AuBa4PdSr6 (space group Pmmm) was studied in GGA-PBEsol, where its ρ equals 3.932 g cm⁻³, its avg. NN distance rNN equals 3.457 Å, its unit-cell edge length a equals 4.398 Å, its lattice parameter b equals 6.048 Å, its unit cell dimension c equals 21.89 Å and its average Au-site bond length (6 nearest neighbors) equals 3.060 Å. Within r2SCAN meta-GGA, NiPdSi2Zr (space group I-4m2) is found to have a ρ of 7.061 g cm⁻³, an avg. NN distance rNN of 2.445 Å, a unit-cell edge length a of 3.826 Å, a unit cell dimension c of 10.04 Å and an average Pd-site bond length (4 nearest neighbors) of 2.349 Å.